| Compound | Symmetry | Case | Theory | Remark | Result |
|---|---|---|---|---|---|
| ordered Cd0.75Hg0.25Se | P-43m, No. 215 | - | Stillinger-Weber (force field) | - | mean atomic volume 27.8 Å³/atom |
| BaSr2SnN | P4/mmm | - | WC | - | near-Fermi-level density of states (DOS, window half-width ≈ 0.2 eV) 1.053 states/eV per atom |
| Pb2CdO2ICl | Cm, No. 8 | - | r²SCAN+rVV10 | - | hole effective mass (harmonic mean over directions) 1.357 m_e; frequency of the highest optical mode at Γ in the computed cell 450.7 cm⁻¹; mixing enthalpy with respect to C2/m Pb2CdO2Cl2 and C2/m Pb2CdO2I2 12.32 meV atom⁻¹ |
| Ta3GaC2 | P6_3/mmc, No. 194 | - | HSE | - | mean atomic volume 13.1 Å³/atom |
| WCoPt | Imm2, No. 44 | under uniaxial strain of +2% in the [010] direction | HSE | - | computed bandgap 0.00 eV |
| Sr5CdO6 | C2/m, No. 12 | - | r²SCAN+D3(BJ)-ATM | - | heat of formation -2.73 eV per atom |
| ScCuIn | F-43m | - | optB88-vdW | - | near-Fermi-level density of states (DOS, window half-width ≈ 0.2 eV) 1.211 states/eV per atom; mean magnitude of the group velocity on the Fermi surface 2.646 10⁵ m/s |
| BaMgCu2P2 | P-3m1, No. 164 | +1% (11-20) biaxial strain | optB86b-vdW | - | near-Fermi-level density of states (DOS, window half-width ≈ 0.2 eV) 0.122 states/eV per atom |
| W2SiC | Imm2, No. 44 | - | r²SCAN | without LO-TO splitting | highest Γ-point phonon frequency 506 cm⁻¹ |
| NaMoTl2F6 | Fm-3m, No. 225 | - | G0W0+BSE | - | binding energy of the first direct exciton 2.499 eV |
| Rh3CuAl2 | P4/mmm, No. 123 | - | GGA-PBEsol | - | mean atomic volume 12.9 Å³/atom |
| HfMoZrCN2 | Cmcm | - | HSE | - | near-Fermi-level density of states (DOS, window half-width ≈ 0.4 eV) 0.434 states/eV per atom |
| Mg2InPN4 | Pmn2_1, No. 31 | - | HSE | - | electron effective mass m* 0.30 m_e |
| CaPd2Pt2Ag | Imm2, No. 44 | - | MS-B86bl | doubtful: it includes the strain energy of another functional's geometry | heat of formation -0.43 eV per atom |
| LaHfGe | P4/nmm | - | PET-OMat-S (machine-learned potential) | - | second-order elastic constant C44 13.68 GPa; Poisson's ratio (Voigt–Reuss–Hill average) 0.342; longitudinal sound speed in the polycrystalline material 3.135 km s⁻¹; v_t (polycrystal) 1.535 km s⁻¹; Debye temperature (elastic) 174.5 K |
| HInS2 | R3m, No. 160 | - | MACE-MPA-0 (machine-learned potential) | - | second-order elastic constant C44 5.02 GPa; Poisson's ratio (Voigt–Reuss–Hill average) 0.377; longitudinal sound speed in the polycrystalline material 3.575 km s⁻¹; v_t (polycrystal) 1.588 km s⁻¹; Debye temperature (elastic) 190.8 K |
| ZrNbCN | P2_1/m, No. 11 | - | HISS | - | mean atomic volume 11.5 Å³/atom |
| Zr2RuN3 | P-3m1 | - | r²SCAN | - | computed bandgap 0.00 eV |
| Ba2Ag2S2Se | C2/m, No. 12 | - | PET-OMat-S (machine-learned potential) | - | heat of formation -1.20 eV per atom |
| Ga2AlAs3 | Cmc21 | - | GGA-PBEsol | - | electron effective mass m* 0.06 m_e |
| IrPTe | Pca2_1, No. 29 | - | r²SCAN | without LO-TO splitting | highest Γ-point phonon frequency 397 cm⁻¹ |
| LiIrSe2 | R-3m, No. 166 | - | GGA-PBEsol | - | hole effective mass (harmonic mean over directions) 0.958 m_e; shear modulus (VRH average) 26.08 GPa; Hill-averaged Young's modulus 68.42 GPa; second-order elastic constant C11 152.4 GPa; second-order elastic constant C12 60.75 GPa |
| ordered LiGaSe0.5S1.5 | C2, No. 5 | - | HISS+SOC | - | mean atomic volume 20.5 Å³/atom |
| Ti3TaNb2W3Al3 | Imm2 | +2% biaxial strain in the (001) plane, other dimensions held | PET-OMat-S+D3(BJ) (machine-learned potential) | - | energy difference ΔE with respect to the unstrained lattice 14.69 meV atom⁻¹; average in-plane stress (σ_xx + σ_yy)/2 (tensile > 0) 7.032 GPa |